{"formula": "Ta8Pd", "sg": "I4/mmm", "case": "(100) face, d_slab = 9.6 Å", "xc": "HISS", "computed band-gap energy [eV]": 0.00}
{"formula": "Cr4Al5", "sg": "I4/mmm", "xc": "DFT-r2SCAN", "remark": "doubtful", "Hill shear modulus [GPa]": 76.14, "Hill Young's modulus E_H [GPa]": 172.2, "second-order elastic constant C11 [GPa]": 186.7, "second-order elastic constant C12 [GPa]": -23.75, "second-order elastic constant C13 [GPa]": 54.14, "second-order elastic constant C33 [GPa]": 169.8}
{"formula": "ordered Al1.5In0.5Se5", "sg": "P1", "xc": "rev-vdW-DF2", "formation energy [eV/atom]": -0.53}
{"formula": "Ta8Ru", "sg": "I4/mmm", "xc": "PET-OMat-S (machine-learned potential)", "mean atomic volume [Å³/atom]": 17.7}
{"formula": "Ba5Al6", "sg": "P-6m2", "case": "barium-site rubidium (5-fold site), on 1 of 15 sublattice sites", "xc": "DFT (LDA)", "density of states N(E) averaged over approximately E_F ± 0.4 eV [states/eV per atom]": 0.669}
{"formula": "Ag6SnSb", "sg": "P4/mmm", "case": "tin-site cadmium, on 1 of 4 sublattice sites", "xc": "DFT-HSE06", "remark": "doubtful", "substitution energy [eV]": -0.07}
{"formula": "ordered In0.6Ga0.4As0.8Sb0.2", "sg": "R3m", "case": "(11-20) face, d_slab = 8.5 Å", "xc": "DFT-r2SCAN", "ionisation energy [eV]": 5.10}
{"formula": "Zr5Ge3", "sg": "P63/mcm", "case": "zirconium-site tantalum (15-fold site), doped with 10% tantalum", "xc": "r²SCAN+SOC", "density of states N(E) averaged over approximately E_F ± 0.4 eV [states/eV per atom]": 0.555}